clean monoclinic HfO₂(1̄11) surface, Cl atom (in Cl2Si; bonded to Si, and to Hf of the surface) of the adsorbed product of the step SiCl3* → SiCl2* + Cl* (earlier: Si2Cl6 dissociates at its bond to SiCl3; SiCl3 = trichlorosilyl), areal coverage of 0.76 per square nanometer; r2SCAN ΔSCF on r2SCAN+rVV10 geometries (remark: its lab check passed, but had no case like this; the product may have lower forms); Cl 2p3/2 core ionization energy (relative to the vacuum level of the surface with no adsorbate, calibrated using one experimental peak): 205.46 eV
Ir(111)-(2×2)-O (θ = 1/4, fcc sites), Cl atom (bonded to Ga; one of 2 alike) of intact adsorbed GaCl3, areal coverage of 0.98 per square nanometer; PBEsol ΔSCF on r2SCAN+rVV10 geometries (remark: its lab check passed, but had no case like this; at best metastable, as a reacted form is lower); E_B(Cl 2p3/2) (E_F = 0, calibrated to one experimental line): 198.45 eV
(101) facet of SiO₂ in the α-cristobalite phase capped with 4.9 Cl per nm², surface Cl atom (bonded to Ga of the adsorbate; 0.7 Å above the adsorbate-free surface's top heavy atom) beside reacted GaMe3 (split into C2H6ClGa (with Cl from the slab, with no bond to the surface) and CH3 (on Si)), areal coverage of 0.61 per square nanometer; r2SCAN ΔSCF on r2SCAN+rVV10 geometries (remark: its lab check passed, but had no case like this; other products may be lower); Cl 2p3/2 core ionization energy (relative to the vacuum level of the surface with no adsorbate, calibrated using one experimental peak): 204.13 eV